Compound & Case & Method & Remark & Lowest-energy removal cost among the sites examined, any ligands taken off the surface [eV] \\
\hline
GaN(0001) with a mixed termination of 75% Ga–NH2 and 25% Ga–NH3, after Br replaces 5.7 × 10¹⁴ NH2 per cm² & removal of one surface atom as GaBr3(g), 1.05 nm² cell & rev-vdW-DF2//r²SCAN+rVV10 & not checked against measurements; a rebuilt layer, which a real surface needn't reach; an upper bound; the polar slab has an unscreened field & 4.10 \\